Q: What does DFT (PBEsol) give for GeSi2O6 in #5 (-1.2% strain applied along the [001] axis) (remark: doubtful)?
A: The min. Ge–1NN distance is 1.739 angstrom and the longest Ge–X distance (X = first-shell neighbor) is 1.742 angstrom.